crystal	symmetry	system	functional	result
PtAg5	No. 123	-	r2SCAN meta-GGA	density of states within about 0.4 eV of the Fermi level 0.330 states/eV per atom
Zr2Mn2Co2SnPb	No. 31	(2,2) superlattice	r2SCAN meta-GGA	density of states within about 0.4 eV of the Fermi level 0.766 states/eV per atom; spin polarisation near the Fermi level -68.38 %; largest spin moment on one atom 3.704 μB